First-principles data

S in Cmcm, at p = 4.5 GPa | vdW-DF2 | electron effective mass: 0.52 m_e
Se₂SnZn in I-42d | r²SCAN (remark: doubtful: it relaxed to a cell whose proportions differ from the given one's by over 8%) | electron effective mass: 0.39 m_e
C₆Cl₂F₄ in P2₁/c | r²SCAN+D3(BJ) | electron effective mass: 0.72 m_e
GeO₄Sn in Cmmm, -2.4% (100) biaxial strain | vdW-DF-C09 | electron effective mass: 0.21 m_e
Sn3Cd2S5 in R3m | EV93 | electron effective mass: 0.31 m_e
O₈PSc₂V in I-4m2, at p = 1.5 GPa | PBEsol+U | electron effective mass: 1.56 m_e
C₁₀H₈BrN₃O₂ in P2₁/m, -2% (001) biaxial strain | HSE06+D3(BJ) (remark: doubtful) | electron effective mass: 7.15 m_e
C52H46S4 in P-1 | HSE06+D3 (remark: doubtful) | electron effective mass: 2.31 m_e